r²SCAN predicts that an O atom (bonded to 1 In, 1 Ga and 1 Zn; to 1 In, 1 Ga and 2 Zn without the defect; 2.84 Å from the defect) at an O vacancy (charge +2; the missing O was bonded to 1 Ga and 2 Zn; nearest metals Ga at 2.0 Å, Ga at 3.0 Å, Zn at 3.0 Å, Zn at 3.0 Å and Ga at 3.1 Å) in amorphous InGaZnO4 (cooled at 270 K/ps) (remark: not checked against measurements; a learned potential made the glass; includes a lasting rearrangement of the glass; without the cell's charged background, about 0.2 eV higher per unit of positive charge; with the core hole its sign may differ) has an O 1s binding energy shift in the initial-state approximation, relative to the O mean in the pristine film of -0.16 eV and a defect-induced initial-state shift in the O 1s binding energy of the same atom of -0.15 eV.